Simulation summary

PdAu8 in I4/mmm, (110) surface, 18.2 Å film | DFT-r2SCAN | surface energy γ 1.08 J/m²
V<sub>5</sub>Pd(010) surface in C2/m, film 9.1 angstroms in thickness | SevenNet-0 (machine-learned potential) | surface energy γ 2.65 J/m²
YTi2Rh2 in I4/mmm, (100) surface, 8.4 Å film | DFT-r2SCAN | surface energy γ 1.79 J/m²
La<sub>3</sub>Co(001) surface in Pnma, film 16.2 angstroms in thickness | AM05 (remark: doubtful: it includes the strain energy of another functional's geometry) | surface energy γ 1.12 J/m²